crystal; symmetry; theory; result
hexagonal ZrZnGa; P6₃/mmc; r2SCAN; "reflectance (λ = 450 nm) 44 %; reflectance (λ = 550 nm) 48 %; reflectance (λ = 633 nm) 51 %; reflectance (λ = 650 nm) 51 %"
tetragonal Tl₂GeBrCl₃; I4mm; r²SCAN+rVV10; "electric field gradient Vzz at Ge -0.176 ×10²¹ V/m²; (Vxx − Vyy)/Vzz at the Ge site 0.00; magnitude of e²qQ/h at the Ge site 0.833 MHz; highest-frequency Ge NQR line 0.139 MHz; electric field gradient Vzz at Br 10.3 ×10²¹ V/m²; (Vxx − Vyy)/Vzz at the Br site 0.00"